compound, space group, method, result
Ca2Cu2HfS5, C2/m, r²SCAN+rVV10, mass density 4.79 g/cm³; E_hull (compound itself excluded from the hull) 7 meV per atom; cohesive energy 5.08 eV atom⁻¹
Nb16V15TeO80, Cm, r²SCAN, mass density 3.28 g/cm³; E_hull (compound itself excluded from the hull) 18 meV per atom; cohesive energy 6.25 eV atom⁻¹; Fermi-level density of states 0.10 per eV per atom
ZrSnSe4, Imm2, r²SCAN, mass density 5.24 g/cm³; E_hull (compound itself excluded from the hull) 54 meV per atom; cohesive energy 4.12 eV atom⁻¹
ZrNbC, Pnma, r²SCAN, mass density 6.96 g/cm³; E_hull (compound itself excluded from the hull) 83 meV per atom; cohesive energy 7.19 eV atom⁻¹; Fermi-level density of states 0.51 per eV per atom